Calculated properties

crystal, space group, functional, remark, result
tetragonal AgCuCdSiSe4, I-4, r2SCAN+rVV10, -, share of the equilibrium shape on its main form of face 64 %; flatness of the equilibrium shape 1; elongation of the equilibrium shape 1.15; sphericity of the equilibrium shape 0.93; formation energy of a 5 nm particle -0.342 eV per atom
Ta8Os, I4/mmm, r2SCAN, 65% if the elements aren't told apart, share of the equilibrium shape on its main form of face 41 %
rhombohedral Sc2VRe3, R-3m, r2SCAN, 42% if the elements aren't told apart, share of the equilibrium shape on its main form of face 31 %
tetragonal Th5Ge4As, I4/m, r2SCAN+rVV10, 100% if the elements aren't told apart, share of the equilibrium shape on its main form of face 67 %
monoclinic Zn3In2Se6, Cm, r2SCAN+rVV10, with most of the surface rearranged, share of the equilibrium shape on its main form of face 32 %; flatness of the equilibrium shape 1.07
tetragonal Y4SiS3, I4/mmm, r2SCAN+rVV10, 94% if the elements aren't told apart, share of the equilibrium shape on its main form of face 64 %
rhombohedral Hf2VAl3, R-3m, r2SCAN, 57% if the elements aren't told apart, share of the equilibrium shape on its main form of face 33.9 %
tetragonal Tb4As3Se, I4/mmm, r2SCAN+rVV10, 100% if the elements aren't told apart, share of the equilibrium shape on its main form of face 67 %
tetragonal Tb4InSe3, I4/mmm, r2SCAN+rVV10, 89% if the elements aren't told apart, share of the equilibrium shape on its main form of face 60 %
Lu4SiS3, I4/mmm, r2SCAN+rVV10, 93% if the elements aren't told apart, share of the equilibrium shape on its main form of face 62 %
orthorhombic TiWRe, Cmcm, r2SCAN+rVV10, 58% if the elements aren't told apart, share of the equilibrium shape on its main form of face 37 %
V5Cr, Cmmm, r2SCAN, 46% if the elements aren't told apart, share of the equilibrium shape on its main form of face 34 %
trigonal YRh3In2, P-3m1, r2SCAN, 94% if the elements aren't told apart, share of the equilibrium shape on its main form of face 49 %
tetragonal SrAc5Se8, I-4, r2SCAN+rVV10, 61% if the elements aren't told apart, share of the equilibrium shape on its main form of face 29 %
tetragonal BaAc5Se8, I-4, r2SCAN+rVV10, 51% if the elements aren't told apart, share of the equilibrium shape on its main form of face 21 %
rhombohedral Zr3ON, R-3, r2SCAN, 56% if the elements aren't told apart, share of the equilibrium shape on its main form of face 35 %